Calculated properties

(0001)-oriented wurtzite-phase ZnO, surface-hydroxylated to 5.6 bridging OH groups/nm², surface Zn atom (bonded to 3 O, and to N of the adsorbate; 1.3 Å below the adsorbate-free surface's top heavy atom) beside reacted trisilylamine (split into H8NSi3 (on O and Zn) and H (on Zn)), coverage 0.92 per nm² by r2SCAN ΔSCF on r2SCAN+rVV10 geometries (remark: its lab check passed, but had no case like this; the slab has an unscreened polarization field; other products may be lower) → Zn 2p3/2 final-state shift vs. the substrate line 0.00 eV
amorphous In-Zn mixed oxide with a molar In-to-Zn ratio of 1:2, O atom (bonded to 2 In and 2 Zn; 2.79 Å from the defect) at an O vacancy with one H 2.6 Å away (charge -1; as H on metal; the missing O was bonded to 2 In and 1 Zn; the metals nearest to the vacant site are Zn at 1.7 Å, In at 1.7 Å, In at 1.9 Å, In at 3.2 Å and Zn at 3.7 Å) by HSE06 on r2SCAN geometries (remark: such values missed their lab check; a learned potential made the glass; metals trap two of the electrons, and in HSE06 such forms are almost never as stable as charge +1; the sign means little, as η is near 1) → C_Q(¹⁷O) 2.60 MHz
fluorine-terminated m-HfO2(001) with a bridging F density of 7.6 nm⁻², O atom (bonded to Ru; one of 3 alike) of intact adsorbed RuO4, coverage 0.95 per nm² by r2SCAN+rVV10 (remark: one of several forms of this termination; the surface is metastable, as it has a lower form) → d(O–Ru) 1.68 angstrom, height above the topmost non-hydrogen atom of the adsorbate-free surface 3.7 angstrom
an extra S atom in amorphous TaN, in one cell, at the most stable site, with nearby atoms Ta 2.45, Ta 2.50, Ta 2.55, Ta 2.61, N 2.67, Ta 2.69, N 2.73, Ta 3.06 Å away, without zero-point energy by r2SCAN (remark: not checked against measurements; a most stable site has a host atom moved to another place, and a lower one may have been missed; a learned potential made the glass) → incorporation energy per atom at the most stable site (triplet S2 gas reference) -1.82 eV
reaction Ir(CH2CHCHCH2)(Cp)* → Ir(CH2CHCHCH2)* + (Cp)* on Ir(111) precovered with 1.9 (Cp) per nm², 1.61 nm² cell by harmonic transition-state theory on RPBE//rev-vdW-DF2 (remark: the layer has a lower arrangement that the search missed; any barrier to entering the layer is left out; DFT didn't follow the whole path; may be too fast, as any rise to the separated fragments isn't counted) → common logarithm of the reaction probability per surface collision from the gas phase at 300 °C, layer blocking not included -23.4
OH/H-terminated Ge(100)-(2×1) (one of each per dimer, all OH on the same side of the dimer row), band of the O-H stretch of OH bonded to Ge (2 modes per cell) at the reacting site before the step O-H* + Hf(NMe2)4 → O-Hf(NMe2)3* + HNMe2, 1.3 nm² cell by r2SCAN+rVV10 (remark: not checked against measurements) → per-cell infrared absorption intensity for light polarized normal to the surface 33 km/mol
clean (111)-oriented Cu2O surface, surface Cu atom (bonded to O, and to C of the adsorbate; 0.5 Å below the adsorbate-free surface's top heavy atom) beside intact adsorbed hexafluoroacetylacetone (enol), coverage 0.81 per nm² by HSE06 ΔSCF on r2SCAN+rVV10 geometries (remark: its lab check passed, but had no case like this; another termination may be more stable; the surface is metastable, as it has a lower form; includes a rearrangement of the slab; its calibration, in a metal, may not carry over; at best metastable, as a reacted form is lower; less sure for a transition metal in a compound) → binding energy Eb of the copper 2p3/2 level with respect to the vacuum level of the surface without adsorbates (calibrated to one measured line) 937.88 eV
CdTe, P_Te-P_Te, charge +2, C1 symmetry, local vibrational mode: the 6th highest of 7 found about its light atoms by r2SCAN → harmonic wavenumber ν̃ 178 cm^-1
A-La2O3, H_i-Zr_La, charge +2, C1 symmetry, local vibrational mode: the highest of 3 found about its light atoms, mainly a stretch of O-H by r2SCAN (remark: the structure may be metastable in r2SCAN; further local modes may be missing; rough, as the stretch pulls hard on its neighbours) → harmonic wavenumber ν̃ 3176 cm^-1, ω_harm (defect H → D) 2318 cm^-1, harmonic LVM frequency with one ¹⁶O located 0.99 Å from the defect H replaced by ¹⁸O 3164 cm^-1
P63mc phase of ZnO incorporating 1.2×10²¹ Ge atoms per cm³ in place of 2.78% of its Zn atoms, periodic array of neutral dopants, at the undoped r2SCAN lattice, site symmetry 3m, no spin-orbit coupling by r2SCAN (remark: not checked against measurements; another form is close in energy, and other methods may prefer it; the Fermi level is uncertain) → Fermi level position above the CBM 1.674 eV
polar o-ZrO2 co-doped on the cation sublattice with La (12.5%) and W (6.25%), stress-free, one quasi-random Zr26La4W2O64 cell, lowest unconstrained path found for polarization reversal in 32 formula units by r2SCAN (remark: not checked against measurements; the path passes a structure below both polar states; its saddle is one of uniform reversal) → polarisation switching barrier 0.7 meV per formula unit
Ta2AlC (P63/mmc), B trapped at a vacancy of C, B next to 6 Ta, including the vacancy's formation, B taken from α-rhombohedral B, removed C referred to the pure element by r2SCAN (remark: not checked against measurements) → solution energy without ZPE correction 0.12 eV
clean Ru(0001) surface, band of the antisymmetric C-H stretch of CH3 bonded to N (the highest in wavenumber of 3 such; 2 modes per cell) at the reacting site after the step Ta(NMe2)5 → Ta(NMe2)4* + NMe2*, 1.0 nm² cell by r2SCAN+rVV10 (remark: the product may have lower forms) → bond length averaged over the stretching bonds 1.090 angstrom, bond-projected interatomic force constant in Cartesian coordinates 30.1 eV/Å²
zinc-blende GaP (F-43m), interstitial Zn, charge +2 by HSE06 (partly with r2SCAN force constants) + T-matrix (remark: not checked against measurements; the defect's scattering is probably a little low; a charged defect's resonance can depend on the cell's size) → frequency of the lowest phonon-scattering resonance, sharp or broad, determined from scattering phase shifts 4.2 THz
RhCl3 adsorbed on Al/Rh-terminated RhAl(110) precovered with 4.9 C2H5 per nm², 1.01 nm² cell by optB88-vdW//rev-vdW-DF2 (remark: the same calculation in rev-vdW-DF2 missed its lab check on clean surfaces; an adsorbed state may be short-lived; it may split as it lands) → change in adsorption energy relative to the clean surface (positive = weaker binding) 1.30 eV
the aqueous cleavage of the Si-C bond of SiF3-CH2OH (a cluster model of a low-k film, as made or after a plasma) by F⁻, 3 further explicit waters, etchant at 1 mol/L, associative path by ωB97M-V/SMD//B3LYP-D4 (remark: this method missed its lab check) → reactant-complex free energy at 25 °C, referenced to the free reactants 27.6 kJ/mol, ΔG of the first intermediate (adduct) vs. separated reactants at 25 °C -30.5 kJ/mol, ΔG(separated reactants → transition state 2) for forming the Si–O bond at 25 °C -7.6 kJ/mol, ΔG of the second intermediate vs. separated reactants (adduct, 25 °C) -11.1 kJ/mol, relative free energy of the third TS with respect to the separated reactants, Si-C scission and H transfer at 25 °C 94.5 kJ/mol, Gibbs free energy of the product complex relative to the separated reactants at 25 °C -136.2 kJ/mol
clean (100)-oriented TiN surface, surface Ti atom (bonded to 5 N, and to Cl of the adsorbate; 0.1 Å below the adsorbate-free surface's top heavy atom; one of 2 alike) beside intact adsorbed SiCl2, coverage 0.86 per nm² by r2SCAN ΔSCF on r2SCAN+rVV10 geometries (remark: its lab check passed, but had no case like this; its calibration, in a metal, may not carry over) → Ti 2p3/2 core-level binding energy relative to EF (calibrated against one experimental peak) 454.75 eV
4H-SiC (P6_3mc, No. 186), F_C-Be_Si, 4H polytype, charge 0, spin 1/2, on the hexagonal site of Si and the quasi-cubic site of C, about C1 symmetry, nucleus: Si with 3 C at 1.83 to 1.85 Å and 1 F at 1.85 Å, 3.45 Å from the atom with the most spin by PBEsol on HSE06 geometries (remark: this charge is never the stable one; the isotropic part lacks core polarization) → Fermi-contact hyperfine coupling a for silicon-29 -11.0 MHz, silicon-29 dipolar hyperfine coupling constant (A∥ − A_iso)/2 -7.08 MHz
Hf0.5Zr0.5O2/SiO2 on Si(001), Si atom (bonded to 3 O at 1.62 to 1.67 Å and 1 Si at 2.42 Å; 1.3 Å from the defect's centre; 1.1 Å into the amorphous SiO2 from the SiO2/Hf0.5Zr0.5O2 interface nearest the channel's lower face) at an O vacancy (charge 0; 2.3 Å into the amorphous SiO2 from the SiO2/Hf0.5Zr0.5O2 interface nearest the channel's lower face) in a stack by HSE06 (remark: one small model of the interface; includes a wider rearrangement of the stack) → ground-state intrinsic atomic orbital (IAO) charge on the silicon atom 1.36 e
amorphous In-Zn mixed oxide with a molar In-to-Zn ratio of 1:3, O atom (bonded to 1 In and 3 Zn; 3.43 Å from the defect) at interstitial H (charge -1; as a hydroxyl; nearest metals In at 2.4 Å, In at 2.5 Å, Zn at 2.6 Å, Zn at 2.8 Å and In at 3.0 Å) by r2SCAN (remark: such values missed their lab check; a learned potential made the glass; it may ionize in a larger cell; metals trap two of the electrons, and in HSE06 such forms are almost never as stable as charge +1) → C_Q(¹⁷O) 1.27 MHz, quadrupolar asymmetry parameter ηQ 0.31
reaction AlH(N(CH3)3)* → Al(N(CH3)3)* + H* at aluminum-terminated Ni2Al3(10-11) by rev-vdW-DF2 (remark: this method puts whole depositions too far uphill) → ΔrE for separately adsorbed species -0.28 eV
TiB2 (P6/mmm), Sn on B's site by RPBE on r2SCAN geometries (remark: not checked against measurements; may not be converged with the cell's size) → solution energy of Sn relative to bulk Sn and bulk B 8.73 eV
Ga2O3 in the amorphous phase, Ga atom (bonded to 5 O at 1.86 to 2.02 Å), defect-free, quenched sample 6 by HSE06 on r2SCAN geometries (remark: such values missed their lab check; a learned potential made the glass) → ⁷¹Ga C_Q -12.3 MHz
IrAl (Pm-3m, No. 221), vacancy-mediated La diffusion, on Ir's site, paired with a vacancy of Ir by r2SCAN (remark: not checked against measurements; the ideal crystal is unstable in this method; may not be converged with the cell's size; the host rearranges differently round the pair and the lone vacancy) → solute–vacancy binding energy (positive = attractive) 1.04 eV